* PtAu (R-3m), (10-10) face, 6.5 Å slab: GGA-PBEsol mean distance to the nearest neighbour 2.725 Å, distance between the film's outermost nuclei 5.062 Å, shortest distance between two atoms 2.670 Å
* GeSi₇C₈ (R3m): B3LYP theoretical widest gap near the Fermi level 2.941 eV, theoretical gap between filled and empty levels 2.941 eV
* In₃Al₃S₂Se₄ (Cm): PBE+D3(BJ) (remark: doubtful) mean electron mass 0.39 m_e
* Pb₂SSe (R-3m), (11-20) face, 8.5 Å slab: HSE06@PBE electron affinity 3.28 eV
* phenacite-type Ge₃N₄, (0001) face, 6.2 Å slab: PBE+D3(BJ) electron affinity 5.11 eV
* Ge2SiN4 (Imma), Al substituting for Ge (6-fold site), 1 in 8: PBE+D3 (remark: doubtful: it includes the strain energy of another functional's geometry) substitution energy -1.71 eV
* Bi4SeS (P-3m1), neutral S vacancy, 36-atom cell: vdW-DF2 density of states within about 0.4 eV of the Fermi level 0.349 states/eV per atom
* MgZnO₂ (R-3m), (10-10) face, 5.3 Å slab: PBE+D3(BJ) electron affinity 3.79 eV
* baddeleyite-type HfO₂, (010) face, 10.3 Å slab: GGA-PBEsol mean distance to the nearest neighbour 2.014 Å, distance between the film's outermost nuclei 9.299 Å, shortest distance between two atoms 1.898 Å
* Sc₄AlRu₃ (Im-3m): GGA-PBE density of states within about 0.4 eV of the Fermi level 0.656 states/eV per atom, shear modulus (Hill average) 56.77 GPa, Young's modulus (Hill average) 148.2 GPa, energy of mixing from ScRu and ScAl in the Pm-3m structure -20.45 meV/atom, Poisson's ratio (Hill average) 0.305, longitudinal speed of sound in a polycrystal 5.731 km/s
* GeSi₄C (P3m1), neutral Si monovacancy (V_Si) (site 3 of 4), 24 atoms per supercell: r2SCAN+rVV10 density of states within about 0.4 eV of the Fermi level 0.174 states/eV per atom
* antifluorite Rh₂P: rSCAN density of states within about 0.4 eV of the Fermi level 0.314 states/eV per atom
* TiNiAl₄ (Amm2), (010) face, 3.9 Å slab: GGA-PBEsol mean distance to the nearest neighbour 2.484 Å, distance between the film's outermost nuclei 2.973 Å, shortest distance between two atoms 2.397 Å
* Al₄As₃PO₁₆ (I-4): MACE-MPA-0 (machine-learned potential) bulk modulus 23 GPa
* Ga₂Al₃P₄As (Cm), Pb on the Al site (Pb_Al) (site 2 of 3), 1 of 9 replaced: r²SCAN (remark: doubtful: it includes the strain energy of another functional's geometry) substitution energy 2.71 eV
* pyrite-type AuSb₂, Pd on the Au site (Pd_Au), 1 of 8 replaced: GGA-PBEsol density of states within about 0.4 eV of the Fermi level 0.412 states/eV per atom